At the DFT (PBEsol) level, the (001) surface of HfSe2 (P21/c) (16.2 Å film) shows a γ_surf of 0.7 J/m^2.

At the r2SCAN+rVV10 level, Ti_Bi (site 1 of 3) in Bi3 Sb1 Se3 Te3 (P1) (substituted fraction x = 1/9) (remark: doubtful: it includes the strain energy of another functional's geometry) shows a ΔE_sub of -1.5 eV.